Calculated properties

| compound | symmetry | case | method | calculated largest spacing between adjacent energy levels near the Fermi level [eV] | calculated occupied-unoccupied gap [eV] |
|---|---|---|---|---|---|
| Y2Sc3InN6 | C2 | neutral Y-on-Sc antisite (site 1 of 3), 36-atom cell | DFT-HSE06 | 1.767 | 1.767 |